crystal	space group	system	theory	result
MgSnO3 (magnesium metastannate)	R32, No. 155	-	DFT-PBE	theoretical direct gap Eg,dir 2.341 eV
GeSi2O6	C2, No. 5	+0.8% biaxial strain in the (001) plane	DFT-PBE	average electron effective mass 0.54 mₑ
strontium niobium oxide Sr3Nb2O8	R-3m, No. 166	-	DFT-PBEsol	formation enthalpy -2.94 eV atom⁻¹
gallium aluminum nitride GaAl2N3	P3m1, No. 156	-	CHGNet 0.3.0+D3(BJ) (machine-learned potential)	average volume per atom 10.8 Å³ per atom
intermetallic TaHg3	Pm-3m, No. 221	-	SevenNet-0 (machine-learned potential)	lowest q = 0 optical phonon frequency ν_opt (minus sign if imaginary) 40.81 cm⁻¹
sodium vanadium oxide Na4VO4	I-4, No. 82	-	DFT-PBE	theoretical bandgap energy 0.00 eV
GaB4P4As	R3m, No. 160	-	DFT-r2SCAN	average volume per atom 13.6 Å³ per atom
BaPbSn2O6	P4/mmm	-	DFT-HSE06	theoretical direct gap Eg,dir 3.631 eV
titanium vanadium carbide TiVC2	R-3m, No. 166	on the lattice of TiTaC2	DFT-PBEsol	⟨dNN⟩ 2.174 Å; average of the 6 shortest interatomic distances from the V site 2.160 Å
Sc3YIn2Al3N9	P31m, No. 157	-	SevenNet-0 (machine-learned potential)	formation enthalpy -1.09 eV atom⁻¹
ordered Ge0.25Si0.75O2	P3, No. 143	at 6 GPa	DFT-r2SCAN	direction-averaged hole mass mh (harmonic mean) 1.814 mₑ
lithium platinum palladium fluoride Li4PtPdF12	R-3m, No. 166	-	DFT-PBE	mass per unit volume 3.595 g/cm³; ⟨dNN⟩ 1.972 Å; cell length a 5.520 Å; cell length c 29.26 Å; average of the 12 shortest interatomic distances from the Li site 2.721 Å